Simulation summary

tetragonal Al2 C1 Te1 (space group I-42d, #122) by DFT-r2SCAN (remark: without LO-TO splitting) => highest optical phonon frequency at Γ 714 cm^-1
monoclinic F3 K1 Mn1 O3 P1 (space group P2_1/c, #14), 300 K by r2SCAN+U => κ_ph 1.3 W m⁻¹ K⁻¹, lattice thermal conductivity κ_pure of isotopically pure material 1.3 W m⁻¹ K⁻¹, κ_lat (grain size 100 nm) 1.1 W m⁻¹ K⁻¹, phonon thermal diffusivity 0.55 mm²/s, isochoric heat capacity Cv 2.31 MJ/(m³ K), heat-capacity-weighted relative anharmonic linewidth (% of phonon frequency) 3.9
open-framework Si (Si24) by DFT-r2SCAN => average on-site IFC (Si) 213 N/m
monoclinic Ca1 Cu1 Te3 Y1 (space group P2_1/m, #11) by HSE06 with spin–orbit coupling => intrinsic electron or hole concentration at 600 K 7.1e+15 per cm³, intrinsic electron or hole concentration at 900 K 2.6e+17 per cm³
Heusler YPd2Sn by PBEsol with spin–orbit coupling => ħω_p 4.3 eV, RMS Fermi speed 0.53 ×10⁶ m/s, logarithmic moment ω_ln of the Eliashberg function 4.4 meV, ħω̄_2 6.5 meV, product λ⟨ω²⟩ of electron-phonon coupling strength and mean-square phonon energy 60 meV², λ-weighted median phonon energy 3.9 meV
matlockite-type NdOCl, 300 K by DFT-r2SCAN => median group velocity of heat-carrying phonons along the direction of lowest thermal conductivity 1.7 km/s, median phonon lifetime (heat-carrying modes, minimum-κ direction) 9.6 ps
orthorhombic Ru4 Si12 Y3 (space group Cmce, #64) by DFT-PBEsol => electrical resistivity at 300 K 120 μΩ cm
trigonal Ba3 Ge6 N4 O9 (space group P3, #143), 600 K by DFT-r2SCAN => wavenumber below which modes carry 50% of the heat in a polycrystal with 100 nm grains 44 cm^-1, wavenumber below which modes carry 90% of the heat in a polycrystal with 100 nm grains 214 cm^-1
orthorhombic Ag1 Ba1 La1 Se1 Te2 (space group Cmcm, #63) by r2SCAN+rVV10 => rms displacement of La along the a axis at 298 K 0.088 Å, b-axis RMS displacement of La at 298 K 0.104 Å, rms displacement of La along c at 298 K 0.091 Å, rms displacement of Te along the a axis at 298 K 0.102 Å, b-axis RMS displacement of Te at 298 K 0.100 Å, rms displacement of Te along c at 298 K 0.107 Å
monoclinic In1 Na3 O8 P2 (space group C2/m, #12), conduction-band electrons by r2SCAN with spin–orbit coupling => Seebeck coefficient at room temperature and a carrier concentration of 1e+18 cm⁻³ -412 μV/K, Seebeck coefficient at room temperature and a carrier concentration of 1e+19 cm⁻³ -221 μV/K, Seebeck coefficient at room temperature and a carrier concentration of 1e+20 cm⁻³ -73 μV/K
monoclinic Ca2 O8 Sn2 Ti1 (space group C2/m, #12) by DFT-r2SCAN (remark: without LO-TO splitting) => highest optical phonon frequency at Γ 652 cm^-1
BaInP (space group Pnma), at 300 K by r2SCAN+rVV10 => lattice thermal conductivity along the a axis 2.9 W m⁻¹ K⁻¹, LTC along the b-axis 4.0 W m⁻¹ K⁻¹, κ_L along c 3.1 W m⁻¹ K⁻¹